Calculated properties

| crystal | symmetry | system | functional | remark | result |
|---|---|---|---|---|---|
| BaNi4O8 | R-3m | Mg(Ni) (site 2 of 2), 1 in 8 | PBEsol+DMFT | doubtful: the cells may differ in a second way, such as a distortion that only some of them made, so their differences needn't come from the stated change | maximum dynamically screened moment of a d shell in the paramagnetic state 0.949 Bohr magnetons; largest instantaneous d-electron local moment 1.381 Bohr magnetons |
| Ti4CoPd | P4/mmm | (110) surface, 8.5 Å film | PBEsol+DMFT | - | maximum dynamically screened moment of a d shell in the paramagnetic state 0.626 Bohr magnetons; largest instantaneous d-electron local moment 1.775 Bohr magnetons; quasiparticle mass renormalisation 1.420 |
| Mg2WMoO6 | R3 | Sb substituting for Mg (site 1 of 2), 1 in 8 | PBEsol+DMFT | - | maximum dynamically screened moment of a d shell in the paramagnetic state 2.592 Bohr magnetons; largest instantaneous d-electron local moment 2.817 Bohr magnetons |
| CrRh7 | Fm-3m | Mn(Cr), 1 in 4 | PBEsol+DMFT | - | maximum dynamically screened moment of a d shell in the paramagnetic state 3.823 Bohr magnetons; largest instantaneous d-electron local moment 3.954 Bohr magnetons |
| Mg4ZnNi3O8 | P-6m2 | - | PBEsol+DMFT | - | maximum dynamically screened moment of a d shell in the paramagnetic state 1.895 Bohr magnetons; largest instantaneous d-electron local moment 1.923 Bohr magnetons |
| MnTi3C2As2 | P3m1 | N(C) (next to 3 Mn and 3 Ti), 1 in 8 | PBEsol+DMFT | - | maximum dynamically screened moment of a d shell in the paramagnetic state 1.953 Bohr magnetons; largest instantaneous d-electron local moment 2.606 Bohr magnetons |
| Ir2Co3Rh | Pmm2 | - | PBEsol+DMFT | - | maximum dynamically screened moment of a d shell in the paramagnetic state 0.718 Bohr magnetons; largest instantaneous d-electron local moment 1.641 Bohr magnetons; quasiparticle mass renormalisation 1.710 |
| SrRuIr2Ga4 | R-3m | - | PBEsol+DMFT | - | maximum dynamically screened moment of a d shell in the paramagnetic state 0.075 Bohr magnetons; largest instantaneous d-electron local moment 1.423 Bohr magnetons |